First-principles data

rev-vdW-DF2//r2SCAN+rVV10 predicts that tetrakis(dimethylamido)molybdenum adsorbed on a full inhibitor layer of aniline (bound by aniline → C6H6N* + ½ H2; 4.5 per nm²) on bare TiN(100) (1.78 nm² cell) (remark: not checked against measurements; its electronic state is in doubt) has a molecular adsorption energy (negative if bound) of -0.62 eV.
ωB97M-V/SMD//B3LYP-D4 predicts that the aqueous cleavage of the In-As bond of In(OH)2(H2O)-AsH2 (a cluster model of InAs) by water (helped by NH3) (3 further explicit waters, etchant at 1 mol/L, a path on which the metal first binds the new group) (remark: this method missed its lab check; the metal has fewer neighbors than in many solids, so may react far more easily than its film; the metal may hold too few waters; ωB97M-V's barriers on metals are below measured ones) has a gas-phase electronic contribution to the activation free energy at 25 °C of 152.0 kJ mol⁻¹, a continuum solvation contribution to ΔG‡ at 25 °C of -19.6 kJ mol⁻¹, a ZPE contribution to ΔG‡ at 25 °C of -21.4 kJ mol⁻¹, a thermal enthalpy contribution to the Gibbs free energy of activation at 25 °C of -0.1 kJ mol⁻¹ and an entropic component of the activation free energy (−TΔS, 25 °C) of 0.0 kJ mol⁻¹.
RPA@PBEsol//r2SCAN+rVV10 gives pyridine adsorbed on fluorinated monoclinic HfO2(-111), with 18.3 F per nm² (coverage 0.76 per nm², intact) (remark: not checked against measurements; the surface is metastable, as it has a lower form; a bond of the surface opens) an adsorption energy, negative when adsorption is favourable of -1.39 eV.
r2SCAN on r2SCAN+rVV10 geometries predicts that a surface Ir atom (bonded to 9 Ir, and to N of the adsorbate; 1.1 Å below the adsorbate-free surface's top heavy atom) beside intact adsorbed NF3 on Ir(111) surface with a 1/4 ML (2×2) oxygen overlayer in fcc hollow sites (coverage 0.98 × 10¹⁴ cm⁻²) (remark: at best metastable, as a reacted form is lower) has a net Bader charge of the iridium atom in the ground state of 0.09 e and a Q_Bader of Ir (final state, incl. core-hole charge) of -0.07 e.
r2SCAN+rVV10//rev-vdW-DF2 predicts that the reaction H2* → 2 H* on Si-terminated CoSi2(111) precovered with 16.1 Si per nm² (A = 1.12 nm²) (remark: the same calculation in rev-vdW-DF2 missed its lab check on clean surfaces' barriers; the clean surface was searched harder than the layer; the clean surface's value is doubtful; it binds differently on the clean surface) has a coverage-induced shift of the transition-state energy from its clean-surface value, both relative to the gas phase of 0.23 eV.
scalar-relativistic Hartree-Fock gives a free pair of neutral germanium and rubidium atoms (spin treatment: unrestricted, state: lowest found) (remark: unlike r2SCAN's) an excess of α over β electrons at an interatomic distance of 0.8 Å of 3.
TASK on r2SCAN geometries gives c-Si (Fd-3m) at a substitutional Sb doping level of 2.3×10²⁰ cm⁻³ (atomic fraction 0.463%) (periodic charge-neutral doping, pristine r2SCAN lattice constants, SOC not included) (remark: the same calculation in HSE06 missed its lab check) an optical effective mass of the undoped host in the rigid-band approximation at the same electron concentration of 0.294 m0 and an unscreened plasma energy of the undoped host in the rigid-band approximation at the same electron concentration of 1.04 eV.
HSE06 + transition-state theory with a kT/h prefactor gives regular O atom near the a-SiO2/a-InGaZnO4 interface (model 2) (5.7 Å into the amorphous SiO2 from interface 2, total charge +1, reaction: O-H → H on another O, sought towards the channel's middle) (remark: one path at one site in one model; not checked against measurements) a log10(k_rev/s⁻¹) with zero-point energy correction at 125 °C of 9.9 and a log10(k_rev/s⁻¹) with zero-point energy correction at 400 °C of 11.4.